First-principles data

Calculations on γ-VH2 (Fm-3m) with r2SCAN meta-GGA yield a cell length a of 4.187 Å. As measured, it has a = 4.271 Å (fcc).
With PET-OMat-S+D3(BJ) (machine-learned potential), we obtain for ordered CdGeP1.5As0.5 (C2) a shear modulus (VRH average) of 33.53 GPa, a Young's modulus (Voigt–Reuss–Hill average) of 86.13 GPa, a Poisson's ratio (Hill) of 0.284, a speed of sound (longitudinal, polycrystalline) of 4.782 km s⁻¹, a polycrystalline shear wave velocity of 2.626 km s⁻¹ and a Debye characteristic temperature from elastic data of 306.6 K.